First-principles data

With MACE-MPA-0 (machine-learned potential), we obtain for LaGaSe2 (space group P21) (+3% biaxial strain in the (001) plane, other dimensions held) an E(ε) − E(0) of 16.99 meV/atom and a direction-averaged in-plane stress σ_ip (positive for tension) of 3.288 GPa.